Task: estimate the DFT-PBE result for LaTiAsO6 (P312, #149).
Answer: D_calc 5.083 g/cm^3, mean nearest-neighbour distance 1.946 Å, lattice parameter along the a axis 5.097 Å, lattice parameter c 5.194 Å and average distance from the As site to its 6 nearest neighbors 1.868 Å

Task: estimate the DFT-PBE result for Sr4GeBr4 (P-43m, #215).
Answer: computed smallest direct gap 0.153 eV